WC predicts that triclinic ZnCd$_{3}$In$_{2}$P$_{2}$N$_{8}$ (P1) (remark: doubtful: it includes the strain energy of another functional's geometry) has a Zn$_{2}$InPN$_{4}$–Cd$_{2}$InPN$_{4}$ mixing energy (Pmn21 endmembers as reference) of 12.83 meV per atom.
PBEsol predicts that trigonal GeZr$_{2}$C$_{3}$ (P3m1) has a V/N of 15 A^3/atom.